Simulation summary

Formula, Space group, Case, Theory, Remark, Result
Si, Fd-3m, "ordered alloy formed by replacing 1 out of every 8 Si atoms with Sn, charge-neutral Si7Sn cell with P-43m symmetry, sheared on the (111) plane in the [11-2] direction, remaining stresses relaxed to zero", RPBE, -, τ_true at shear strain γ = 1.4% 0.64 GPa; τ_true at shear strain γ = 3.5% 1.57 GPa; τ_true at shear strain γ = 7% 2.95 GPa; τ_true at shear strain γ = 10.5% 4.08 GPa; τ_true at shear strain γ = 14% 4.96 GPa; τ_true at shear strain γ = 17.5% 5.58 GPa
TaN, P-6m2, "WC prototype, fully relaxed shear in the (11-22)[11-2-3] slip system", DFT-r2SCAN, -, τ_true at shear strain γ = 1.4% 4.15 GPa; τ_true at shear strain γ = 3.5% 10.3 GPa; τ_true at shear strain γ = 7% 20.3 GPa; τ_true at shear strain γ = 10.5% 29.6 GPa; τ_true at shear strain γ = 14% 37.9 GPa; τ_true at shear strain γ = 17.5% 44.7 GPa
Ge, Fd-3m, "shear plane (111), shear direction [11-2], constant isotropic confining pressure 4 GPa, all other stresses relaxed, stress and strain zeroed after pressurization", RPBE, -, τ_true at shear strain γ = 21% 4.68 GPa; τ_true at shear strain γ = 24.5% 4.71 GPa; τ_true at shear strain γ = 28% 4.57 GPa
RuAl, Pm-3m, "in shear on (110) along [1-11], other stresses relaxed", DFT-PBEsol, -, τ_true at shear strain γ = 1.4% 1.38 GPa; τ_true at shear strain γ = 3.5% 3.44 GPa; τ_true at shear strain γ = 7% 6.85 GPa; τ_true at shear strain γ = 10.5% 10.1 GPa; τ_true at shear strain γ = 14% 13.1 GPa; τ_true at shear strain γ = 17.5% 15.4 GPa
NbN, Fm-3m, "under (001)[110] shear, all other stress components relaxed", DFT-r2SCAN, "in r2SCAN the structure is unstable, or nearly so, even before it's strained", τ_true at shear strain γ = 1.4% 0.92 GPa; τ_true at shear strain γ = 3.5% 2.50 GPa; τ_true at shear strain γ = 7% 5.63 GPa; τ_true at shear strain γ = 10.5% 8.15 GPa; τ_true at shear strain γ = 14% 9.95 GPa; τ_true at shear strain γ = 15.8% 10.1 GPa
TaAl3, I4/mmm, "D022 structure, in shear on (010) along [100], other stresses relaxed", DFT-PBEsol, -, τ_true at shear strain γ = 21% 22.7 GPa; τ_true at shear strain γ = 24.5% 23.4 GPa; τ_true at shear strain γ = 28% 22.8 GPa
Si3N4, P63/m, "β-Si3N4-type structure, in shear on (10-10) along [-12-10], other stresses relaxed", DFT-r2SCAN, "past the peak, where the crystal may have given way", τ_true at shear strain γ = 27.1% 23.1 GPa
AlN, P63mc, "ordered alloy formed by replacing 1 out of every 8 Al atoms with Fe, wurtzite, charge-neutral Al7FeN8 supercell, space group P3m1, (10-10)[-12-10] shear, other stress components relaxed", DFT-PBEsol, -, τ_true at shear strain γ = 21% 15.6 GPa; τ_true at shear strain γ = 24.5% 15.3 GPa; τ_true at shear strain γ = 28% 13.1 GPa
Ta, Im-3m, "under (110)[1-10] shear, all other stress components relaxed", DFT-PBEsol, -, τ_true at shear strain γ = 31.5% 11.3 GPa; τ_true at shear strain γ = 33.2% 10.8 GPa; τ_true at shear strain γ = 35% 9.55 GPa
GaAs, F-43m, "in shear on (111) along [11-2], other stresses relaxed", DFT-PBEsol, -, τ_true at shear strain γ = 1.4% 0.49 GPa; τ_true at shear strain γ = 3.5% 1.17 GPa; τ_true at shear strain γ = 7% 2.20 GPa; τ_true at shear strain γ = 10.5% 3.07 GPa; τ_true at shear strain γ = 14% 3.79 GPa; τ_true at shear strain γ = 17.5% 4.36 GPa
InP, F-43m, "shear plane (111), shear direction [11-2], constant isotropic confining pressure 4 GPa, all other stresses relaxed, stress and strain zeroed after pressurization", DFT-r2SCAN, -, τ_true at shear strain γ = 42% 3.66 GPa
Ir, Fm-3m, "under (111)[11-2] shear, all other stress components relaxed", DFT-PBEsol, -, τ_true at shear strain γ = 1.4% 2.98 GPa; τ_true at shear strain γ = 3.5% 7.25 GPa; τ_true at shear strain γ = 7% 13.5 GPa; τ_true at shear strain γ = 10.5% 18.2 GPa
SiC, P63mc, "polytype 4H, shear plane (11-22), shear direction [-1-123], other σij = 0", DFT-PBEsol, -, τ_true at shear strain γ = 21% 26.7 GPa; τ_true at shear strain γ = 24.5% 28.7 GPa; τ_true at shear strain γ = 28% 29.8 GPa; τ_true at shear strain γ = 29.8% 30.0 GPa; τ_true at shear strain γ = 31.5% 29.8 GPa; τ_true at shear strain γ = 32.4% 29.8 GPa
LiNbO3, R3c, "LiNbO3 prototype, fully relaxed shear in the (01-12)[0-111] slip system", DFT-r2SCAN, -, τ_true at shear strain γ = 1.4% 1.07 GPa; τ_true at shear strain γ = 3.5% 2.79 GPa; τ_true at shear strain γ = 7% 5.51 GPa; τ_true at shear strain γ = 10.5% 8.04 GPa; τ_true at shear strain γ = 14% 10.1 GPa; τ_true at shear strain γ = 15.8% 10.5 GPa
HfO2, P21/c, "baddeleyite structure, a < b < c, β = 100°, (011)[-100] shear, all other stress components relaxed", RPBE, -, τ_true at shear strain γ = 1.4% 1.36 GPa; τ_true at shear strain γ = 3.5% 3.43 GPa; τ_true at shear strain γ = 5.2% 5.15 GPa; τ_true at shear strain γ = 6.1% 6.00 GPa; τ_true at shear strain γ = 7% 6.85 GPa; τ_true at shear strain γ = 8.8% 8.35 GPa
NiAl, Pm-3m, "in shear on (123) along [-1-11], other stresses relaxed", RPBE, -, τ_true at shear strain γ = 1.4% 0.59 GPa; τ_true at shear strain γ = 3.5% 1.35 GPa; τ_true at shear strain γ = 7% 2.42 GPa; τ_true at shear strain γ = 10.5% 3.31 GPa; τ_true at shear strain γ = 14% 4.08 GPa; τ_true at shear strain γ = 17.5% 4.72 GPa
La2O3, P-3m1, "A-type structure, in shear on (11-20) along [0001], other stresses relaxed", DFT-PBEsol, "the indices depend on the axes' setting, which may be turned 180° about c from the usual one", τ_true at shear strain γ = 38.5% 5.67 GPa
RhAl, Pm-3m, "under (112)[-1-11] shear, all other stress components relaxed", RPBE, -, τ_true at shear strain γ = 1.4% 1.15 GPa; τ_true at shear strain γ = 3.5% 2.37 GPa; τ_true at shear strain γ = 7% 3.67 GPa; τ_true at shear strain γ = 10.5% 5.29 GPa; τ_true at shear strain γ = 14% 6.78 GPa; τ_true at shear strain γ = 17.5% 8.22 GPa
W, Im-3m, "in shear on (112) along [11-1], other stresses relaxed", RPBE, past the first instability in r2SCAN, τ_true at shear strain γ = 31.5% 24.4 GPa; τ_true at shear strain γ = 35% 25.2 GPa; τ_true at shear strain γ = 38.5% 25.2 GPa; τ_true at shear strain γ = 42% 24.5 GPa
Pd, Fm-3m, "under (111)[1-10] shear, all other stress components relaxed", DFT-r2SCAN, "a lower, probably false magnetic state was set aside", τ_true at shear strain γ = 14% 1.92 GPa; τ_true at shear strain γ = 15.8% 2.12 GPa; τ_true at shear strain γ = 16.6% 2.16 GPa; τ_true at shear strain γ = 17.5% 2.17 GPa; τ_true at shear strain γ = 19.2% 2.11 GPa; τ_true at shear strain γ = 21% 1.84 GPa
MoSi2, I4/mmm, "C11b-type, pure shear on (110) along [1-11] (other stresses relaxed) with a constant 2 GPa hydrostatic tensile preload, stress and strain zeroed at the preload", RPBE, -, τ_true at shear strain γ = 21% 25.6 GPa; τ_true at shear strain γ = 24.5% 26.4 GPa; τ_true at shear strain γ = 28% 26.0 GPa; τ_true at shear strain γ = 31.5% 23.9 GPa
ZnO, P63mc, "wurtzite-type, sheared along [1-100] on (0001) with the remaining stresses relaxed to zero", DFT-r2SCAN, -, τ_true at shear strain γ = 1.4% 0.55 GPa; τ_true at shear strain γ = 3.5% 1.34 GPa; τ_true at shear strain γ = 7% 2.62 GPa; τ_true at shear strain γ = 10.5% 3.80 GPa; τ_true at shear strain γ = 14% 4.90 GPa; τ_true at shear strain γ = 17.5% 5.88 GPa
MgO, Fm-3m, "under (110)[001] shear, all other stress components relaxed", DFT-PBEsol, -, τ_true at shear strain γ = 1.4% 2.04 GPa; τ_true at shear strain γ = 3.5% 5.11 GPa; τ_true at shear strain γ = 7% 10.2 GPa; τ_true at shear strain γ = 10.5% 15.2 GPa; τ_true at shear strain γ = 14% 20.2 GPa; τ_true at shear strain γ = 17.5% 25.1 GPa
CeO2, Fm-3m, "fluorite, sheared on the (001) plane in the [110] direction, all other stresses relaxed to zero", RPBE, -, τ_true at shear strain γ = 21% 6.41 GPa